Calculated properties

Calculations on monoclinic calcium tungstate (space group P2/c, monoclinic) with HSE06 (remark: doubtful: it includes the strain energy of another functional's geometry) yield a relative energy E_rel (reference: I41/a structure) of 18.09 meV per atom.
Calculations on tetragonal barium molybdate (space group I41/amd, tetragonal) with LDA yield a relative energy E_rel (reference: I41/a structure) of 45.43 meV per atom.
With MACE-MPA-0 (machine-learned potential), we obtain for YNbO4 (space group C2/m) a relative energy E_rel (reference: I41/a structure) of 71.69 meV per atom.